LDA predicts that InGaS2 [R3m] (-2% biaxial strain in the (0001) plane) has an effective mass of electrons of 0.16 m_0.
PET-OMat-S (machine-learned potential) gives TaAl [P4/mmm] (+1% uniaxial strain along [001]) a cell volume per atom of 16.9 Å3/atom.